Calculated properties

Formula	Symmetry	System	Method	Remark	Result
Al(acac)(CH3)2 adsorbed on Mo(111)	-	acac: acetylacetonate	detailed balance with unit sticking on r2SCAN+rVV10//rev-vdW-DF2	the same calculation in rev-vdW-DF2 missed its lab check on binding energies	log10 of the desorption rate constant in s⁻¹ (200 °C) -18.3; log10 of the desorption rate constant in s⁻¹ (300 °C) -11.6; log10 of the desorption rate constant in s⁻¹ (400 °C) -6.9
amorphous SiO2 with 4.1 OH per nm²	-	reaction SiMe3(NHSiMe3) → hmds* + H* (by N-H scission, opening one of the surface's Si-O bonds; SiMe3(NHSiMe3) = hexamethyldisilazane), 1.45 nm² cell	ωB97M-V//r2SCAN+rVV10	not checked against measurements; one patch of a glass that a learned potential made; the slab has a lower form	reaction energy (from the separated reactants to the adsorbed products) -0.64 eV
an N vacancy near the interface of Si3N4 on the polar faces of Al0.25Ga0.75N	-	4.0 Å into the amorphous Si3N4 from interface 2, the N face, (000-1), of Al0.25Ga0.75N against Si3N4, at a site bonded to 3 Si	HSE06	one site in one model; the defect moves or rebonds away from this site	net spin moment (charge state -1) 0.00 μB; shortest distance across the vacancy, Si-Si (charge state -1) 2.64 Å
NH₂/NH-terminated amorphous Si₃N₄ (4.3 NH₂/nm², 4.3 NH/nm²)	-	MoCl5 adsorbed on a full inhibitor layer of 1,2,4-triazole (bound by triazole + NH2* → C2H2N3* + NH3; 3.4 per nm²), less one molecule per cell,, supercell area of 1.16 nm²	r2SCAN+rVV10	one patch of a glass that a learned potential made; the slab has a lower form	shortest distance from the molecule's Mo to an inhibitor's N 2.23 Å; height of the precursor's Mo above the undisturbed layer's top heavy atom 1.2 Å; net Bader charge of the adsorbed molecule -0.15 e
In-Ga-Zn oxide (amorphous, 1:1:2 metal atomic ratio)	-	O atom (bonded to 2 In and 2 Zn; 2.71 Å from the defect) at an O vacancy holding one H (charge +1; as H on metal; the missing O was bonded to 1 In, 1 Ga and 2 Zn; nearest metals Zn at 1.9 Å, Zn at 1.9 Å, In at 2.3 Å, Ga at 2.9 Å and Ga at 3.6 Å)	r2SCAN	not checked against measurements; a learned potential made the glass; without the cell's charged background, about 0.2 eV higher per unit of positive charge; with the core hole its sign may differ	initial-state O 1s binding-energy shift (relative to its element's mean in the defect-free film) 0.02 eV; initial-state O 1s binding-energy shift (relative to the same atom without the defect) 0.20 eV
gaseous ZrCl2(OEt)⁺	-	singlet, cation of: dichloro(ethoxo)zirconium	ωB97X-D3(BJ)	-	zero-point energy 2.004 eV
H-Si(111) surface with each top Si atom singly terminated	-	etch step (*Si)3SiBr + Br2(g) → (*Si)2SiBr2 + *SiBr (Br2 breaking the Si-Si back bond), in-plane cell area of 1.15 nm²	transition-state theory on rev-vdW-DF2//r2SCAN+rVV10	r2SCAN+rVV10 missed its lab check on barriers; a lower path may exist	log10 of the rate of crossing the barrier in s⁻¹ (from the gas at 1 Torr, per free site, 25 °C) -15.3; log10 of the rate of crossing the barrier in s⁻¹ (from the gas at 1 Torr, per free site, 250 °C) -7.9; log10 of the rate of crossing the barrier in s⁻¹ (from the gas at 1 Torr, per free site, 600 °C) -3.9; log10 of the rate constant of crossing the barrier in s⁻¹ (from the adsorbed state, 25 °C) -10.1; log10 of the rate constant of crossing the barrier in s⁻¹ (from the adsorbed state, 250 °C) -0.5; log10 of the rate constant of crossing the barrier in s⁻¹ (from the adsorbed state, 600 °C) 4.6
aqueous conversion of [VO2(C2H4O2)(H2O)3]⁺ (distorted octahedral, singlet, ligand bound by 1 carboxyl O, protonated at carboxyl O) to [VO(C2H3O2)(OH)(H2O)2]⁺ (octahedral, singlet, ligand bound by 2 carboxyl O)	-	balanced by liquid water; ligand, in any protonation state: acetate	ωB97M-V/SMD//B3LYP-D4 with no outer waters	not checked against measurements	standard Gibbs energy change at 25 °C 8.4 kJ/mol
monoclinic hafnium oxide	P2₁/c, monoclinic	As on the O site (As_O), 3-fold Hf-coordinated O site, mean distance 2.08 Å, total magnetic moment 0 μB for q = +5 and 1 μB for q = +4, metastable configuration for q = +4	HSE06	it has rearranged away from the named sites; one charge is never the lowest (negative U); such values missed their lab check	emission width at 0 K (electron capture at charge +5) 0.41 eV
a-InGaZnO (In:Ga:Zn = 1:4:1) with one O atom replaced by N	-	charge 0, with N bonded to Ga at 1.88 Å, Zn at 1.93 Å, In at 2.12 Å	r2SCAN	a learned potential made the glass	Bader charge of that N -1.11 e
Cu₄InY	F4̄3m, cubic	r2SCAN-relaxed structure	r2SCAN + SOC	its Fermi surface is small, so slight doping could change this greatly	mean Fermi velocity 4.31 ×10⁵ m/s
gas-phase insertion WH2Cp2 + SiCl2 → WH(SiHCl2)Cp2	-	-	ωB97X-D3(BJ)	-	activation entropy at 298 K and 1 bar (from separated reactants, singlet path) -172.0 J/(mol K); zero-point contribution to the activation enthalpy (from separated reactants, singlet path) 4.1 kJ/mol
gas-phase dissociative ionization e⁻ + disilazane → SiH3NHSiH2 + H⁺ + 2 e⁻	-	-	ωB97M-V//ωB97X-D3(BJ)	not checked against measurements	thermochemical threshold energy at 0 K 17.34 eV
gas-phase reaction Pt(acac)2 + H2 → PtH(acac) + Hacac	-	acac: acetylacetonato	PBE0-D3(BJ)	not checked against measurements; the saddle lies below the separated products; oxidative addition wasn't searched	activation enthalpy at 298 K (one step, from separated reactants) 133.6 kJ/mol; activation entropy at 298 K and 1 bar (one step, from separated reactants) -81 J/(mol K)
In-Ga-Zn oxide (amorphous, 3:1:1 metal atomic ratio)	-	In atom (neighbours O at 2.09, 2.16, 2.19 and 2.32 Å; nearest metal Zn at 3.16 Å; 2.14 Å from the defect) with the most spin in its sphere at an O vacancy (charge +1; the missing O was bonded to 1 In and 3 Zn; nearest metals In at 2.1 Å, Zn at 2.2 Å, Zn at 2.5 Å, Zn at 2.7 Å and Zn at 3.3 Å)	HSE06 on r2SCAN geometries	a learned potential made the glass; it may ionize in a larger cell; this form is never the stable one in HSE06	net s spin on the atom (in its PAW sphere) 0.149 electrons; net p spin on the atom (in its PAW sphere) 0.046 electrons; net d spin on the atom (in its PAW sphere) 0.004 electrons
bare amorphous Al2O3	-	methoxo(methyl)bis(methylcyclopentadienyl)hafnium adsorbed, 1.11 nm² cell	transition-state theory on HSE06-D3(BJ)//r2SCAN+rVV10	not checked against measurements; one patch of a glass that a learned potential made; the adsorbed molecule has a nearly broken bond	Arrhenius activation energy of molecular desorption (250 °C) 2.88 eV; log10 of the rate constant of molecular desorption in s⁻¹ (150 °C) -13.4; log10 of the rate constant of molecular desorption in s⁻¹ (250 °C) -6.9; log10 of the rate constant of molecular desorption in s⁻¹ (350 °C) -2.4; log10 of the rate constant of molecular desorption in s⁻¹ (450 °C) 0.7
the gas-phase dissociative electron attachment e⁻ + ZrOF2 → ZrOF⁻ + F	-	-	r2SCAN-D4//ωB97X-D3(BJ)	not checked against measurements	thermochemical threshold energy at 0 K 5.11 eV
an O vacancy near the interface of amorphous Al2O3 on amorphous In3GaZn2O8	-	1.3 Å into the amorphous Al2O3 from interface 1, total charge +1, reaction: H in the O vacancy → the vacancy + H on a nearby anion	r2SCAN + transition-state theory with a kT/h prefactor	one path at one site in one model; an end point may not be fully relaxed; the reactants have a lower arrangement; not checked against measurements	log10 of the zero-point-corrected forward rate per second (at 125 °C) -4.0; log10 of the zero-point-corrected forward rate per second (at 400 °C) 3.2
iodine–hafnium neutral-atom pair in isolation	-	lowest state found, head-on (180° c.m. scattering), c.m. energies	scalar-relativistic LDA	not checked against measurements; lacks spin-orbit coupling, which matters here	distance of closest approach (at 1 eV) 1.993 Å; distance of closest approach (at 3 eV) 1.925 Å; distance of closest approach (at 10 eV) 1.772 Å; distance of closest approach (at 30 eV) 1.555 Å; distance of closest approach (at 100 eV) 1.259 Å
TiN(001)/a-ZrO₂/TiN(001) (+5.2 O/nm²)	-	N atom (bonded to 5 Ti at 2.12 to 2.15 Å and 1 Zr at 2.64 Å; in the electrode's outer plane) in a stack	r2SCAN	one small model of the interface	Bader charge of N (ground state) -1.73 e
O at an interstitial site in a-InGaZnO₄	-	at a site where it rests at charge 0 as a peroxide ion, with O bonded to Ga at 1.91 Å, Ga at 2.08 Å, and O bonded to Zn at 2.00 Å, In at 2.17 Å, Fermi level at the conduction band minimum, against ½O2	HISS	a learned potential made the glass; not checked against measurements, and a related check on crystals missed; a single hole may be bound too weakly; one site in one model; a lower form of another sort isn't counted	formation energy (charge -1) 0.21 eV
sodium–bromine neutral-atom pair in isolation	-	different orbitals for different spins, lowest state found	scalar-relativistic r2SCAN	-	net number of unpaired spins (0.5 Å apart) 0.00; net number of unpaired spins (0.6 Å apart) 0.00; net number of unpaired spins (0.7 Å apart) 0.00; net number of unpaired spins (0.8 Å apart) 0.00; net number of unpaired spins (0.9 Å apart) 0.00; net number of unpaired spins (1 Å apart) 0.00
F-terminated β-Ga₂O₃(010) (11.6 F/nm²)	-	reaction Ga* + 3 F* + 3 H2(g) → Ga vacancy + GaH3(g) + 3 HF(g) at a top Ga atom (originally bonded to 3 F and 2 O), cell area 1.37 nm²	RPBE//r2SCAN+rVV10	r2SCAN+rVV10 missed its lab check on which materials etch; the surface is metastable, as it has a lower form	overall reaction energy per atom removed 3.86 eV
conversion of adsorbed CH₃OH and adsorbed oxygen into adsorbed CH₃O and adsorbed OH on Ru(101̄5)	-	-	optB88-vdW//rev-vdW-DF2	the same calculation in rev-vdW-DF2 missed its lab check; the barrier may be too low, as DFT didn't follow the whole path	activation barrier from the separately adsorbed reactants 0.45 eV